HSE run on TlInAt₂ (No. 166) finished: calculated lowest direct bandgap = 1.48 eV, calculated Eg (with SOC) = 1.02 eV, calculated minimum vertical band gap in the presence of SOC = 1.02 eV
HSE run on potassium vanadium fluoride K₂VF₅ (No. 71) finished: calculated lowest direct bandgap = 3.74 eV